Computed values

ωB97X-D3(BJ) run on gaseous Al(NH2)2, name: diamidoaluminium finished: central atom–ligand distance d(Al–N) = 1.780 angstrom, N–Al–N valence angle = 118 deg
PBE0-D3(BJ) run on gaseous Al(N(CH3)2)2I finished: aluminum-nitrogen bond length (central atom to ligand atom) = 1.767 angstrom, aluminum-iodine bond length (central atom to ligand atom) = 2.483 angstrom, partial charge on the central Al from intrinsic atomic orbitals = 0.97 e, central-atom Al net charge from Bader charge analysis = 2.36 e
ωB97X-D3(BJ) run on product complex of the gas-phase ligand exchange Nb((CH3)3CN)(N(CH3)2)3 + Al(CH3)3 → Nb((CH3)3CN)(N(CH3)2)2(CH3) + Al(N(CH3)2)(CH3)2, spin-zero state finished: d(Al–N) for the bond formed by the reaction = 1.92 angstrom, Al-N MBO (bond formed on reaction) = 0.60
B3LYP-D4/C-PCM run on the intermediate in the aqueous cleavage of the Al-N bond of [Al(OH)3-NH2]⁻ (a cluster model of AlN in an alkali) by HF2⁻, 3 further explicit waters, etchant at 1 mol/L, a path on which the metal first binds the new group; at this point: with the bond whole and a new group other than water on the metal (remark: continuum solvation is poor at so high a charge) finished: Al–N(leaving group) distance = 2.074 angstrom, new Al–F bond length = 1.833 angstrom, angle between the newly bound group and the leaving group at the reaction center = 176 deg
PBE0-D3(BJ) run on gaseous Al(dmap)I2, dmap: 1-dimethylamino-2-propoxide finished: aluminum-nitrogen bond length (central atom to ligand atom) = 2.024 angstrom, aluminum-oxygen bond length (central atom to ligand atom) = 1.725 angstrom, minimum centre–ligand Al–I bond length = 2.497 angstrom, r_max(Al–I) between the central atom and its ligands = 2.514 angstrom, partial charge on the central Al from intrinsic atomic orbitals = 0.80 e, central-atom Al net charge from Bader charge analysis = 2.36 e
B3LYP-D4/C-PCM run on intermediate that forms as NH3 cleaves the Al–N bond of an aqueous Al(OH)2(H2O)-NHAl(OH)2(H2O) cluster representing AlN, 3 further explicit waters, etchant at 1 mol/L, a path on which the metal first binds the new group; at this point: with the bond whole and a new group other than water on the metal finished: Al–N(leaving group) distance = 1.946 angstrom
B3LYP-D4/C-PCM run on first transition state in the aqueous cleavage of the Al-N bond of Al(OH)2(H2O)-NHAl(OH)2(H2O) (a cluster model of AlN) by H2O2 (keeping its O-O bond), 3 further explicit waters, etchant at 1 mol/L, a path on which the metal first binds the new group; at this point: Al-O forms finished: Al–N(leaving group) distance = 1.895 angstrom, modulus of the imaginary frequency ωi = 70 1/cm, r(Al–O, forming) = 2.900 angstrom, angle between the forming bond and the leaving-group bond = 77 deg
B3LYP-D4/C-PCM run on Al(OH)2(H2O)-NHAl(OH)2(H2O) in an aqueous medium, before any attack on the bond shown by the dash, its lowest tautomer has a proton moved finished: Al–N(leaving group) distance = 1.929 angstrom
ωB97X-D3(BJ) run on an intermediate of the gas-phase ligand exchange Ta((CH3)3CN)(N(CH3)2)3 + AlH3 → TaH((CH3)3CN)(N(CH3)2)2 + AlH2(N(CH3)2), singlet, with both the old and the new bonds finished: d(Al–N) for the bond formed by the reaction = 1.94 angstrom, Al-N MBO (bond formed on reaction) = 0.65
ωB97X-D3(BJ) run on product complex of the gas-phase protolysis Al(N(CH3)2)3 + CH3OH → Al(N(CH3)2)2(CH3O) + HN(CH3)2, spin-zero state finished: Al–N distance (bond broken in the reaction) = 2.03 angstrom, Mayer bond order of the Al–N bond broken in the reaction = 0.57, H–O distance (bond broken in the reaction) = 2.79 angstrom, Mayer bond order of the H–O bond broken in the reaction = 0.00, d(Al–O) for the bond formed by the reaction = 1.74 angstrom, Al-O MBO (bond formed on reaction) = 1.05
B3LYP-D4/C-PCM run on the first transition state in the aqueous cleavage of the Al-N bond of Al(OH)2(H2O)-NHAl(OH)2(H2O) (a cluster model of AlN) by HF, 3 further explicit waters, etchant at 1 mol/L, a path on which the metal first binds the new group; at this point: Al-F forms and H transfer finished: Al–N(leaving group) distance = 1.909 angstrom, modulus of the imaginary frequency ωi = 81 1/cm, r(Al–F, forming) = 2.798 angstrom, angle between the forming bond and the leaving-group bond = 76 deg
ωB97X-D3(BJ) run on reactant complex of the gas-phase ligand exchange SiH3N(CH3)2 + Al(CH3)3 → SiH3CH3 + Al(N(CH3)2)(CH3)2, spin-zero state finished: d(Al–N) for the bond formed by the reaction = 2.08 angstrom, Al-N MBO (bond formed on reaction) = 0.41